Crystal	Symmetry	System	Functional	Computed gap between filled and empty levels [eV]
CdHg2Te3	I-4m2, #119	point defect Au_Hg, 1 of 10 replaced	DFT (PBEsol)	0.000